Calculated properties

hexagonal YH3O3 (P63/m) by LAK → calculated minimum direct band gap 4.292 eV
Li2O (Pn-3m) by PBE+D3(BJ) → calculated minimum direct band gap 3.213 eV